Computed values

When an O atom (neighbours Ga at 1.86 Å (which has 4 O), Zn at 2.03 Å (5 O), In at 2.20 Å (6 O), In at 2.31 Å (6 O); 3.73 Å from the defect) at an O vacancy holding one H (charge +1; as H on metal; the missing O was bonded to 1 In, 2 Ga and 1 Zn; nearest metals Zn at 2.0 Å, Ga at 2.2 Å, In at 2.3 Å, Zn at 3.3 Å and Ga at 3.4 Å) in amorphous InGaZnO4 is calculated with DFT-r2SCAN (remark: such values missed their lab check; a learned potential made the glass; includes a lasting rearrangement of the glass), the quadrupole coupling C_Q of ¹⁷O is -3.57 MHz and the field-gradient asymmetry η is 0.67.
We ran LAK on F on O's site in a stack of amorphous HfO2 between TiN(001) electrodes (d = 2.0 Å from the electrode's outermost plane, interface 1, 2 Hf + 1 Ti coordination, 8.6×10¹³ cm^-2) (remark: one site in one model; not checked against measurements) and found that its formation energy at the electrode's Fermi level (against F2 molecules and O2 molecules) is 0.59 eV.
We ran r2SCAN+rVV10 on the reaction HCl(g) → Cl(surface) + 1/2 H2(g) on Cl-covered Ag(100) at a coverage of 3.0 Cl atoms/nm², starting from the clean surface (in-plane supercell area: 1.33 nm2) (remark: this method missed its lab check) and found that its mean reaction energy (from zero up to this coverage) is -1.22 eV.
When the polar Pca2₁ phase of HfO2 with 6.25 cat.% Sc and compensating vacancies on 1.56% of O sites ((001) film, equibiaxial strain -1%, one SQS realization, cell contents Hf30Sc2O63) is calculated with DFT (LDA) (remark: not checked against measurements), the lattice constant a is 5.123 Å, the lattice constant b is 4.927 Å and the lattice constant c is 5.043 Å.
We ran RPA@PBEsol on r2SCAN+rVV10 geometries on a bilayer of WSSe (S-W-Se from the bottom) on MoSe2 midway between AbA BaB and AbA CbC stacking (anion positions in capital letters, lowest plane first, strained to remove the lattice mismatch) (remark: not checked against measurements; sensitive to the layer spacing, which this method didn't relax) and found that its energy relative to AbA BaB stacking is 21.67 meV per unit cell.
We ran RPBE//rev-vdW-DF2 on the reaction SiHCl* → SiCl* + H* on Si-terminated C54-TiSi2(111) and found that its activation barrier from the adsorbed reactant is 0.70 eV.
We ran r2SCAN + T-matrix and Boltzmann transport on Au on Mg's site in MgO (space group Fm-3m) (charge -1, no free-carrier scattering, 1e20 defects/cm³) (remark: this method missed its lab check on dopants that give free carriers; the defect's scattering is probably a little low) and found that its mean phonon-defect scattering rate (2 THz) is 170 ns⁻¹, its mean phonon-defect scattering rate (3 THz) is 14 ns⁻¹, its mean phonon-defect scattering rate (4 THz) is 21 ns⁻¹, its mean phonon-defect scattering rate (6 THz) is 55 ns⁻¹, its mean phonon-defect scattering rate (8 THz) is 130 ns⁻¹ and its mean phonon-defect scattering rate (12 THz) is 190 ns⁻¹.
We ran rev-vdW-DF2 with HSE06 band edges on Pd in an interstitial position in alpha-SnO (Δμi = 0 for all elements, relative to the elemental phases) (remark: an unsure finite-size correction; a lower state may be missing; not checked against measurements) and found that its formation energy with Fermi level in mid gap is 1.63 eV and its most stable charge with Fermi level in mid gap is 0.00 e.
We ran TASK on H_i point defect near the interface of a-Al2O3 on a-In3GaZn2O8 (on the a-In3GaZn2O8 side, 0.5 Å from interface 1, bonds: 1 O at charge +1, 1 In and 1 Zn at charge -1) (remark: one site in one model; one charge is only metastable; its depth differs with its charge; the same calculation in HSE06 missed its lab check) and found that its transition level above valence band of amorphous In3GaZn2O8 (+1/0) is 4.43 eV.
When the gas-phase reaction Mo(MeCp)(CO)2(NO) → Mo(MeCp)(CO)2 + NO is calculated with a collision-limit estimate on PBE0-D3(BJ) (remark: not checked against measurements; a ground state's spin is unsure), the log10 of an upper bound on the high-pressure rate constant in s⁻¹ (200 °C) is -18.2, the log10 of an upper bound on the high-pressure rate constant in s⁻¹ (300 °C) is -11.7 and the log10 of an upper bound on the high-pressure rate constant in s⁻¹ (400 °C) is -7.1.
We ran DFT-r2SCAN on InAs (F-43m) with C on 1.56% of the In sites (2.8×10²⁰ cm⁻³) (periodic array of neutral dopants, at the undoped r2SCAN+rVV10 lattice, no spin-orbit coupling) (remark: not checked against measurements; its carriers are neither clearly free nor bound) and found that its shift of the valence band edge on doping (aligned at the host's cores) is -0.012 eV, its spectral weight kept by the valence band edge is 97 % and its share of the valence band edge on C is 0.1 %.
We ran r2SCAN with HSE06 band edges on a Ti dopant on a Ce site in ceria (CeO2) (remark: less sure for a partly filled d or f shell; r2SCAN misplaces the host's 4f levels; the host's gap may be too narrow; this method missed its lab check) and found that its transition level above valence band (+4/+3) is 0.38 eV, its transition level below conduction band (+4/+3) is 3.25 eV, its transition level above valence band (+3/+2) is 0.90 eV, its transition level below conduction band (+3/+2) is 2.72 eV, its transition level above valence band (+2/0) is 1.33 eV and its transition level below conduction band (+2/0) is 2.29 eV.
We ran RPBE on a single Pd adatom at a close-packed step of W(110) (remark: the same calculation in r2SCAN+rVV10 missed its lab check on metal adatoms) and found that its adsorption energy at the step's foot, from the free atom (negative if bound) is -4.133 eV.
We ran r2SCAN-D4//ωB97X-D3(BJ) on the gas-phase dissociative electron attachment e⁻ + Ge(OH)(dmap) → Ge(OH) + dmap⁻ (dmap: 1-dimethylamino-2-propoxo) (remark: not checked against measurements) and found that its thermochemical threshold energy at 0 K is 2.57 eV.
When a freestanding (11-20)-oriented film of wurtzite AlN (P63mc, 3 cation layers thick) (bare surfaces) is calculated with r2SCAN+rVV10 (remark: not checked against measurements; the k-mesh can miss a band edge), the ionisation energy (mean of both faces) is 5.56 eV, the electron affinity (mean of both faces) is 3.04 eV and the calculated band gap (counting any surface states) is 2.5 eV.
When an O atom (bonded to 2 In and 1 Ga; 2.67 Å from the defect) at an O vacancy holding one H (charge -1; as H on metal; the missing O was bonded to 3 In and 1 Ga; nearest metals Ga at 1.3 Å, In at 1.7 Å, In at 2.6 Å, In at 2.6 Å and In at 3.7 Å) in amorphous oxide of In and Ga in the atomic ratio 3:1 is calculated with DFT-r2SCAN (remark: not checked against measurements; a learned potential made the glass; metals trap two of the electrons, and in HSE06 such forms are almost never as stable as charge +1; without the cell's charged background, about 0.2 eV higher per unit of positive charge; with the core hole its sign may differ), the initial-state O 1s binding-energy shift (relative to its element's mean in the defect-free film) is 0.10 eV and the initial-state O 1s binding-energy shift (relative to the same atom without the defect) is 0.11 eV.
When AlH3* + ScI3* → AlH3I* + ScI2* on Al3Sc(111) (Al/Sc termination) is calculated with harmonic transition-state theory on RPBE//rev-vdW-DF2 (remark: the barrier may be too low, as DFT didn't follow the whole path), the log10 of the forward rate constant in s⁻¹ (200 °C, per site at unit coverages) is -1.8, the log10 of the forward rate constant in s⁻¹ (300 °C, per site at unit coverages) is 0.6 and the log10 of the forward rate constant in s⁻¹ (400 °C, per site at unit coverages) is 2.3.
When a P dopant on a C site in 4H-SiC (4H polytype, quasicubic carbon site, +1 charge state, defect density 1 × 10²⁰ cm⁻³, without phonon-electron scattering, orientational average) is calculated with PBEsol (partly with r2SCAN force constants) + T-matrix and Boltzmann transport (remark: the same calculation in r2SCAN missed its lab check on dopants that give free carriers), the lattice thermal conductivity at 300 K (with only the defect's mass change) is 344 W/(m K).
When bis(dimethylamino)dimethylsilane adsorbed on native copper oxide modeled as Cu2O(100) with 5.6 bridging OH nm⁻² (supercell area 1.43 nm², p_gas = 10 Pa) is calculated with transition-state theory on rev-vdW-DF2//r2SCAN+rVV10 (remark: not checked against measurements), the log10 of the equilibrium fractional coverage by the intact molecule, ignoring reactions (250 °C) is -7.6.
We ran transition-state theory on r2SCAN+rVV10 on the reaction O-H* + MoO2Cl2 → O-MoO2Cl* + HCl at a full inhibitor layer of (dimethylamino)trimethylsilane (bound by SiMe3(NMe2) + H* → SiC3H9* + C2H7N; 2.0 per nm²), less one molecule per cell, on β-Si3N4(0001) with surface group densities of 6.0 nm⁻² (OH) and 6.0 nm⁻² (NH) (supercell area 1.50 nm², p_gas = 10 Pa) (remark: not checked against measurements; the slab has a lower form; with estimated vibrations) and found that its log10 of the net rate per site in s⁻¹, ignoring competing reactions (250 °C) is 0.8, its log10 of the net rate per site in s⁻¹, ignoring competing reactions (400 °C) is 0.6 and its log10 of the net rate per site in s⁻¹, ignoring competing reactions (550 °C) is 0.5.
When layered hexagonal (held flat) Al0.75Sc0.25N with Zn on 2.08% of the cation sites and O on 2.08% of the anion sites (stress-free, one quasi-random Al35Sc12ZnN47O cell) is calculated with DFT-PBEsol (remark: not checked against measurements), the energy relative to the wurtzite phase is 85.2 meV per formula unit.
We ran r2SCAN ΔSCF on r2SCAN+rVV10 geometries on a Cl atom (bonded to 3 Ru of the surface) of the adsorbed product of the step TaCl5 → TaCl4* + Cl* on bare Ru(0001) (coverage 0.99 per nm²) (remark: its lab check passed, but had no case like this; the product may have lower forms) and found that its core-level Cl 2p3/2 binding energy (from the Fermi level, calibrated to one measured line) is 198.83 eV.
We ran HSE06 on r2SCAN geometries on a Zn atom (bonded to 4 O; 2.79 Å from the defect) at interstitial H (charge -1; as H on metal; nearest metals Zn at 1.7 Å, Zn at 1.7 Å, In at 2.6 Å, Zn at 2.8 Å and Zn at 3.0 Å) in amorphous oxide of In and Zn in the atomic ratio 1:3 (remark: such values missed their lab check; a learned potential made the glass; usually not the lowest form at this charge; includes a lasting rearrangement of the glass) and found that its quadrupole coupling C_Q of ⁶⁷Zn is -16.2 MHz.
When distorted cubic TaN(100), bare, with adsorbed BCl3 (molecularly adsorbed at 0.65 per nm²) is calculated with r2SCAN+rVV10 (remark: distant slab atoms move, so it may depend on the cell's size; the thin slab distorts; the surface is metastable, as it has a lower form; a bond of the surface opens), the deformation energy of the surface is 0.36 eV, the deformation energy of the adsorbate is 2.12 eV, the interaction energy of the deformed adsorbate and surface is -5.63 eV, the nonlocal dispersion term of the adsorption energy is -0.46 eV, the zero-point energy change on adsorption is 0.02 eV and the highest harmonic wavenumber of the adsorbate is 1048 cm-1.